At the mBEEF level, MoZrSi$_2$C$_4$ in P3m1 (P3m1-type order, 30% pairs of dissimilar atoms) (remark: doubtful: it includes the strain energy of another functional's geometry) shows an E − E(P3m1 order, 40% unlike pairs) of -45.51 meV/atom.